First-principles data

dissociation of adsorbed CH3CH(O)CHN(CH2)CH2 into CH3CHCHN(CH2)CH2* and O* on Si-terminated NiSi2(111) / harmonic transition-state theory on rev-vdW-DF2 (remark: this method missed its lab check on barriers) / log10(k_1/s⁻¹), forward step, T = 200 °C: 2.9 / log10(k_1/s⁻¹), forward step, T = 300 °C: 4.8 / log10(k_1/s⁻¹), forward step, T = 400 °C: 6.2
B4 ZnO, vacancy–H complex (V_Zn–H_i), charge +1, spin 1, about Cs symmetry / r2SCAN on HSE06 geometries / total spin population on the H atoms: 0.00 electrons / total spin population on the O atoms: 1.80 electrons / total spin population on the Zn atoms: 0.20 electrons
otherwise H-covered Ge(110), reaction SiH3CH3(g) → SiH2CH3* + H* (dissociative adsorption) at two bonded surface atoms (bare Ge and bare Ge), 1.36 nm² cell / HSE06-D3(BJ)//r2SCAN+rVV10 with a CCSD(T) cluster correction (remark: not checked against measurements) / pre-reaction adsorption energy, negative when bound: -0.44 eV / reaction energy relative to the separated reactants: -1.78 eV
amorphous In-Ga-Zn oxide (In:Ga:Zn = 1:1:4), O atom (bonded to 1 Ga and 3 Zn; 2.60 Å from the defect) at interstitial H (charge -1; as H on metal; nearest metals Ga at 1.6 Å, In at 2.2 Å, Zn at 2.5 Å, In at 3.4 Å and Ga at 3.5 Å) / r²SCAN (remark: such values missed their lab check; a learned potential made the glass; usually not the lowest form at this charge; includes a lasting rearrangement of the glass) / electric quadrupole coupling constant C_Q of the O-17 nucleus: -1.60 MHz / electric-field-gradient (EFG) asymmetry η: 0.40
beta-Ga2O3, Na substituting for Ga (Na_Ga), octahedral Ga site, charge -2, no free-carrier scattering, averaged over directions / HSE06 (partly with r2SCAN force constants) + T-matrix and Boltzmann transport (remark: the same calculation in r2SCAN missed its lab check on dopants that give free carriers; the defect's scattering is probably a little low) / critical defect density n_c for a 10% loss of lattice thermal conductivity (LTC) at 300 K: 9.5e+19 per cm³
NiAl (Pm-3m), brittle cleavage parallel to the (310) crystallographic plane, cut between atomic planes 0.90 Å apart, with Ni and Al outermost on both sides / r²SCAN (remark: r2SCAN probably overstates the clean faces' magnetism) / maximum atomic moment m_max in the large-separation limit of rigid cleavage: 0.30 μ_B
adlayer of chd on Rh(111), 1.01 nm² cell, chd: 1,3-cyclohexadiene / rev-vdW-DF2 (remark: not checked against measurements) / integral adsorption energy per adsorbate at 1.0 nm⁻² (negative if bound): -2.40 eV / integral adsorption energy per adsorbate at 2.0 nm⁻² (negative if bound): -2.22 eV / integral adsorption energy per adsorbate at 3.0 nm⁻² (negative if bound): -2.11 eV
NH3 adsorbed at the a-Si3N4 surface with 4.3 nm⁻² F and 4.3 nm⁻² NH, coverage 0.86 per nm², intact / RPA@PBEsol//r2SCAN+rVV10 (remark: not checked against measurements; one small patch, and a learned potential made the glass; the surface is metastable, as it has a lower form) / binding energy to the surface (negative if bound): -0.67 eV
amorphous phase of In-Ga-Zn-O with 2:1:3 cation stoichiometry, O atom (bonded to 3 Zn; 3.35 Å from the defect) at an O vacancy holding one H (charge +1; as H on metal; the missing O was bonded to 1 In, 1 Ga and 2 Zn; nearest metals Ga at 1.8 Å, Zn at 2.0 Å, Zn at 2.4 Å, In at 2.6 Å and Zn at 3.5 Å) / LAK on r2SCAN geometries (remark: such values missed their lab check; a learned potential made the glass) / electric quadrupole coupling constant C_Q of the O-17 nucleus: -2.33 MHz
a free-standing (-111) film of 4 cation layers cut from monoclinic (P21/c) HfO2, bare / r2SCAN+rVV10 (remark: not checked against measurements) / mean cation q_Bader (cation layer 1 from the surface, two-face average): 2.62 e / mean cation q_Bader (cation layer 2 from the surface, two-face average): 2.66 e
H-covered Si(001)-2×1, reaction BH3(g) + H* → BH2* + H2(g) (exchange with a surface group; the two bonds swap partners) at a surface Ge atom next to Ge, 2.36 nm² cell / rev-vdW-DF2//r2SCAN+rVV10 (remark: not checked against measurements) / energy of the separated products relative to the separated reactants: -0.39 eV
amorphous InGaZnO4, O atom (neighbours Ga at 1.89 Å (which has 4 O), Ga at 2.05 Å (5 O), In at 2.32 Å (5 O), In at 2.35 Å (5 O); 2.8 Å from the defect) at an O vacancy (charge 0; the missing O was bonded to 3 In and 1 Zn; nearest metals Zn at 1.6 Å, In at 1.6 Å, In at 2.3 Å, In at 2.5 Å and Ga at 3.6 Å), 1 eV broadening, energy scale calibrated to ZnO's measured peak / r2SCAN with half a core hole (remark: such values missed their lab check; a learned potential made the glass) / O K-edge onset energy (σ = 0.25 Mb): 531.37 eV / E_centroid (O K-edge XAS, 528–548 eV): 538.66 eV / energy position of peak 1 of 2 in the O K-edge X-ray absorption near-edge structure: 535.1 eV / O K-edge absorption peak energy (2nd of 2 peaks): 538.9 eV
HfNi2Si2 (I4/mmm) / LAK (remark: not checked against measurements) / spin-summed Fermi surface area: 31.0 Å⁻² / average carrier speed at the Fermi level: 5.92 ×10⁵ m/s / density of states at the Fermi level: 0.469 states/(eV atom)
gas-phase reaction TiCp(OMe)3 + SiH4 → TiCpH(OMe)2 + SiH3(OMe) / transition-state theory on ωB97M-V//PBE0-D3(BJ) (remark: not checked against measurements) / decadic logarithm of the rate per molecule (s⁻¹) at T = 200 °C with 100 Pa of the co-reactant: -4.3 / decadic logarithm of the rate per molecule (s⁻¹) at T = 300 °C with 100 Pa of the co-reactant: -3.3 / decadic logarithm of the rate per molecule (s⁻¹) at T = 400 °C with 100 Pa of the co-reactant: -2.6
amorphous Al2O3 with one added Bi atom, charge +1, mean over cells' lowest sites / r²SCAN (remark: this method missed its lab check; a learned potential made the glass) / shortest interatomic distance from Bi: 2.24 angstrom
surface reaction hfac(ads) + CH3CH2OH(ads) → Hhfac(ads) + CH3CH2O(ads) on Ru(0001), Hhfac: hexafluoroacetylacetone (enol), hfac: hexafluoroacetylacetonate / harmonic transition-state theory on r2SCAN+rVV10//rev-vdW-DF2 (remark: the same calculation in rev-vdW-DF2 missed its lab check on barriers; a lower minimum lies just before the saddle; no saddle was found on the path) / 200 °C forward rate constant per site at unit coverages, log10(k/s⁻¹): 11.7 / 300 °C forward rate constant per site at unit coverages, log10(k/s⁻¹): 11.8 / 400 °C forward rate constant per site at unit coverages, log10(k/s⁻¹): 11.9